First-principles data

DFT-r2SCAN gives a Si dangling bond (backed by two Si and one Ge) with added F near the interface of nitrided SiO2 on Si0.75Ge0.25(110) strained to Si (1.0 Å into the Si0.75Ge0.25 from interface 2) (remark: one site in one model; shallow levels aren't counted; a lower structure may be missing) a stable charge across the gap of Si0.75Ge0.25 of 0.00 e.